An unsupported (101) film with a thickness of 1.19 nm, made of MoSi₂ (molybdenum disilicide) [I4/mmm] (12 atomic layers, both faces Si-terminated and cut 0.99 Å above the next Mo layer, with 7.4 H atoms/nm² adsorbed in an ordered layer on the top face, 300 K, current along [010], by projection on atomic spheres) was studied in r2SCAN, where its share of the ballistic conductance (on the adsorbed H) equals 0.1 %, its share of the ballistic conductance (layer 1 from the top, Si) equals 1.4 %, its share of the ballistic conductance (layer 2 from the top, Mo) equals 14.0 %, its share of the ballistic conductance (layer 3 from the top, Si) equals 0.4 %, its share of the ballistic conductance (layer 4 from the top, Si) equals 0.7 % and its share of the ballistic conductance (layer 5 from the top, Mo) equals 10.6 %.
Within r2SCAN, a free-standing 1.78 nm thick (10-10) film of Ti [P63/mmc] (14 atomic layers, both faces Ti-terminated and cut 0.85 Å above the next layer, 300 K, current along [1-210], by projection on atomic spheres) (remark: magnetic here, unlike the bulk, perhaps spuriously; functionals differ widely on its moments; the density wasn't fully converged; its bands differ slightly from the self-consistent ones) is found to have a share of the ballistic conductance (layer 1 from the top) of 11.4 %, a share of the ballistic conductance (layer 2 from the top) of 7.9 %, a share of the ballistic conductance (layer 3 from the top) of 5.9 %, a share of the ballistic conductance (layer 4 from the top) of 5.9 %, a share of the ballistic conductance (layer 5 from the top) of 6.3 % and a share of the ballistic conductance (layer 6 from the top) of 6.2 %.
Within r2SCAN, an unsupported (111) film with a thickness of 1.24 nm, made of TiSi₂ (titanium disilicide) [Fddd] (with a the shortest axis and c the longest, 20 atomic layers, both faces Si-terminated and cut 0.28 Å above the next Si layer, with 4.4 H atoms/nm² adsorbed in an ordered layer on the top face, 300 K, current along [1-10], by projection on atomic spheres) is found to have a share of the ballistic conductance (layer 18 from the top, Si) of 2.4 %, a share of the ballistic conductance (layer 19 from the top, Si) of 3.1 % and a share of the ballistic conductance (layer 20 from the top, Si) of 2.4 %.
A free-standing 1.67 nm diameter [110] nanowire of Rh [Fm-3m] (43 atoms per repeat, 300 K, current along the wire, by projection on atomic spheres) was studied in r2SCAN (remark: magnetic here, unlike the bulk, perhaps spuriously; functionals differ widely on its moments), where its share of the ballistic conductance (on the undercoordinated atoms) equals 49.0 %.
Within r2SCAN, an unsupported (001) film with a thickness of 1.17 nm, made of TaAs (tantalum arsenide) [I4₁md] (8 atomic layers, unlike faces with the top one Ta-terminated, with 8.4 N atoms/nm² adsorbed in an ordered layer on the top face, 300 K, current along the less conductive in-plane <100> axis, by projection on atomic spheres) is found to have a share of the ballistic conductance (layer 6 from the top, As) of 3.1 %, a share of the ballistic conductance (layer 7 from the top, Ta) of 13.7 % and a share of the ballistic conductance (layer 8 from the top, As) of 12.8 %.
Within r2SCAN, a free-standing 0.75 nm thick (100) film of RuAl [Pm-3m] (5 atomic layers, both faces Al-terminated, with 5.6 F atoms/nm² adsorbed in an ordered layer on the top face, 300 K, current along [010], by projection on atomic spheres) is found to have a share of the ballistic conductance (on the adsorbed F) of 1.0 %.
A free-standing 0.85 nm diameter [001] nanowire of Ta2Si [I4/mcm] (18 atoms per repeat, as Ta12Si6, 300 K, current along the wire, by projection on atomic spheres) was studied in r2SCAN (remark: magnetic here, unlike the bulk, perhaps spuriously; functionals differ widely on its moments), where its share of the ballistic conductance (on the undercoordinated atoms) equals 86.0 %.
A freestanding [110]-oriented nanowire, 0.8 nm in diameter, of HfN (hafnium nitride) [Fm3̄m] (14 atoms per repeat, as Hf7N7, 300 K, current along the wire, by projection on atomic spheres) was studied in r2SCAN (remark: magnetic here, unlike the bulk, perhaps spuriously; another spin state competes; gapped, so only thermal carriers conduct and the value is very unsure), where its share of the ballistic conductance (on the undercoordinated atoms) equals 79.0 %.
An unsupported (110) film with a thickness of 1.3 nm, made of Al₃Sc (scandium trialuminide) [Pm3̄m] (9 atomic layers, both faces Al-terminated, with 4.2 F atoms/nm² adsorbed in an ordered layer on the top face, 300 K, current along [001], by projection on atomic spheres) was studied in r2SCAN, where its share of the ballistic conductance (on the adsorbed F) equals 1.2 %, its share of the ballistic conductance (layer 1 from the top, Al) equals 5.3 %, its share of the ballistic conductance (layer 2 from the top, Al/Sc) equals 19.7 %, its share of the ballistic conductance (layer 3 from the top, Al) equals 3.8 %, its share of the ballistic conductance (layer 4 from the top, Al/Sc) equals 13.4 % and its share of the ballistic conductance (layer 5 from the top, Al) equals 4.9 %.
An unsupported (001) film with a thickness of 1.26 nm, made of IrSi (iridium monosilicide) [Pnma] (16 atomic layers, both faces Si-terminated and cut 0.89 Å above the next Ir layer, 300 K, current along [010], by projection on atomic spheres) was studied in r2SCAN, where its share of the ballistic conductance (layer 7 from the top, Ir) equals 8.8 % and its share of the ballistic conductance (layer 8 from the top, Si) equals 0.9 %.
An unsupported (101) film with a thickness of 1.65 nm, made of Pt₂Si (diplatinum silicide) [I4/mmm] (15 atomic layers, both faces Pt-terminated and cut 0.82 Å above the next Si layer, 300 K, current along [010], by projection on atomic spheres) was studied in r2SCAN, where its share of the ballistic conductance (layer 7 from the top, Pt) equals 9.2 % and its share of the ballistic conductance (layer 8 from the top, Si) equals 1.8 %.
An unsupported (100) film with a thickness of 0.66 nm, made of CoSi (cobalt monosilicide) [P2₁3] (12 atomic layers, both faces Co/Si-terminated and cut 0.87 Å above the next Co/Si layer, with 5.2 Cl atoms/nm² adsorbed in an ordered layer on the top face, 300 K, current along the more conductive in-plane <100> axis, by projection on atomic spheres) was studied in r2SCAN (remark: a lower magnetic state may have been missed; magnetic here, unlike the bulk, perhaps spuriously; functionals differ widely on its moments; very sensitive to the Fermi level), where its share of the ballistic conductance (layer 12 from the top, Co) equals 16.7 %.
An unsupported (101̄0) film with a thickness of 3.03 nm, made of WC (tungsten carbide) [P6̄m2] (24 atomic layers, unlike faces with the top one C-terminated, 300 K, current along [0001], by projection on atomic spheres) was studied in r2SCAN (remark: magnetic here, unlike the bulk, perhaps spuriously; functionals differ widely on its moments; another spin state competes), where its share of the ballistic conductance (layer 1 from the top, C) equals 5.0 %, its share of the ballistic conductance (layer 2 from the top, W) equals 6.9 %, its share of the ballistic conductance (layer 3 from the top, C) equals 1.3 %, its share of the ballistic conductance (layer 4 from the top, W) equals 5.0 %, its share of the ballistic conductance (layer 5 from the top, C) equals 0.8 % and its share of the ballistic conductance (layer 6 from the top, W) equals 4.5 %.
An unsupported (100) film with a thickness of 1.06 nm, made of TiN (titanium nitride) [Fm3̄m] (5 atomic layers, with 5.6 Cl atoms/nm² adsorbed in an ordered layer on the top face, 300 K, current along [011], by projection on atomic spheres) was studied in r2SCAN, where its share of the ballistic conductance (on the adsorbed Cl) equals 0.4 %, its share of the ballistic conductance (layer 1 from the top, Ti/N) equals 16.1 %, its share of the ballistic conductance (layer 2 from the top, Ti/N) equals 19.3 %, its share of the ballistic conductance (layer 3 from the top, Ti/N) equals 20.6 %, its share of the ballistic conductance (layer 4 from the top, Ti/N) equals 23.2 % and its share of the ballistic conductance (layer 5 from the top, Ti/N) equals 20.4 %.
Within r2SCAN, a free-standing 0.65 nm thick (110) film of Ru2Al3 [I4/mmm] (3 atomic layers, 300 K, current along [1-10], by projection on atomic spheres) is found to have a share of the ballistic conductance (layer 1 from the top, Al/Ru) of 38.8 % and a share of the ballistic conductance (layer 2 from the top, Al/Ru) of 22.4 %.
An unsupported (100) film with a thickness of 3.09 nm, made of OsSi (osmium monosilicide) [Pm3̄m] (21 atomic layers, both faces Si-terminated, 300 K, current along [010], by projection on atomic spheres) was studied in r2SCAN (remark: magnetic here, unlike the bulk, perhaps spuriously; functionals differ widely on its moments; another spin state competes), where its share of the ballistic conductance (layer 1 from the top, Si) equals 7.4 %, its share of the ballistic conductance (layer 2 from the top, Os) equals 11.2 %, its share of the ballistic conductance (layer 3 from the top, Si) equals 2.0 %, its share of the ballistic conductance (layer 4 from the top, Os) equals 7.4 %, its share of the ballistic conductance (layer 5 from the top, Si) equals 2.1 % and its share of the ballistic conductance (layer 6 from the top, Os) equals 5.7 %.
An unsupported (110) film with a thickness of 2.92 nm, made of PtAl₂ (platinum dialuminide) [Fm3̄m] (14 atomic layers, 300 K, current along [1-10], by projection on atomic spheres) was studied in r2SCAN, where its share of the ballistic conductance (layer 1 from the top, Al/Pt) equals 7.1 %, its share of the ballistic conductance (layer 2 from the top, Al/Pt) equals 6.9 %, its share of the ballistic conductance (layer 3 from the top, Al/Pt) equals 6.8 %, its share of the ballistic conductance (layer 4 from the top, Al/Pt) equals 7.1 %, its share of the ballistic conductance (layer 5 from the top, Al/Pt) equals 7.4 % and its share of the ballistic conductance (layer 6 from the top, Al/Pt) equals 7.3 %.
Within r2SCAN, a freestanding [0001]-oriented nanowire, 0.65 nm in diameter, of TaSi₂ (tantalum disilicide) [P6₂22] (15 atoms per repeat, as Ta5Si10, 300 K, current along the wire, by projection on atomic spheres) (remark: partly reconstructed from the ideal cut) is found to have a share of the ballistic conductance (on the undercoordinated atoms) of 89.0 %.
Within r2SCAN, an unsupported (110) film with a thickness of 1.89 nm, made of HfSi₂ (hafnium disilicide) [Cmcm] (32 atomic layers, both faces Si-terminated and cut 0.38 Å above the next Si layer, 300 K, current along [001], by projection on atomic spheres) is found to have a share of the ballistic conductance (layer 1 from the top, Si) of 4.6 %, a share of the ballistic conductance (layer 2 from the top, Si) of 3.3 %, a share of the ballistic conductance (layer 3 from the top, Si) of 3.4 %, a share of the ballistic conductance (layer 4 from the top, Hf) of 8.0 %, a share of the ballistic conductance (layer 5 from the top, Hf) of 7.7 % and a share of the ballistic conductance (layer 6 from the top, Si) of 1.4 %.
Within r2SCAN, a free-standing 1.41 nm thick (100) film of Mo3Si [Pm-3n] (11 atomic layers, both faces Mo/Si-terminated, 300 K, current along the less conductive in-plane <100> axis, by projection on atomic spheres) is found to have a share of the ballistic conductance (layer 1 from the top, Mo/Si) of 15.8 %, a share of the ballistic conductance (layer 2 from the top, Mo) of 5.8 %, a share of the ballistic conductance (layer 3 from the top, Mo/Si) of 7.3 %, a share of the ballistic conductance (layer 4 from the top, Mo) of 4.4 %, a share of the ballistic conductance (layer 5 from the top, Mo/Si) of 10.7 % and a share of the ballistic conductance (layer 6 from the top, Mo) of 5.9 %.